HSE03 gives hexagonal Sn₂PbTe₃ (P6₃22) (remark: doubtful: the cell and its end members may not have kept one structure) an energy of mixing from PbTe and SnTe in the P63/mmc structure of 4.101 meV/atom.